Q: What does r2SCAN meta-GGA give for KIr2As2 in I4/mmm?
A: The theoretical VBM–CBM gap is 0.00 eV.

Task: estimate the r2SCAN meta-GGA result for ZnSeS in P213, #198.
Answer: atomic volume 19.2 Å^3/atom